Simulation summary

Crystal	Space group	Case	Method	Result
Ga2Al3As3Sb2	I-4m2	(100) face, 8.3 Å film	HSE06 hybrid DFT	E_surf 0.63 J m⁻²
CoPt2	Cmcm	(001) face, 9.5 Å film	DFT (PBEsol)	magnetization M 0.89 μ_B/atom